First-principles data

## N2H4* → NH2NH* + H* on Cp-precovered Rh(111) (1.9 Cp/nm²), surface cell area 1.57 nm²
harmonic transition-state theory on r2SCAN+rVV10//rev-vdW-DF2 results
remark: the same calculation in rev-vdW-DF2 missed its lab check on clean surfaces' barriers; any barrier to entering the layer is left out; the slab's lower magnetic state isn't used
log10 of the probability of reaction per impinging gas molecule at 300 °C, provided the layer does not block it: 0.0